formula	space group	case	theory	calculated electronic band gap [eV]
Ta3CN2	C2/m	-1% uniaxial strain along [100]	r²SCAN	0.00
GeSc2Te4	-	sheet, +1.2% biaxial strain in its plane	rev-vdW-DF2	0.00